Formula	Case	Functional	Remark	Reaction barrier measured from the molecule's most stable state beside the bond [eV]
amorphous SiO$_2$ (densified)	reaction Si-O + NH3 → Si-NH2 + H-O of one molecule with one Si-O bond, for one representative 1.62 Å Si–O bond, attacked Si coordinated by 4 O, leaving O by 2 Si, Si–O–Si angle 125°	r²SCAN+rVV10	barely checked against measurements; the glass is a bond-switching model; other bonds change too; probably about 0.2 eV too low, to judge by coupled cluster on molecules; includes the molecule's move from another atom, where it may react more easily; a higher saddle may lie on the way	1.53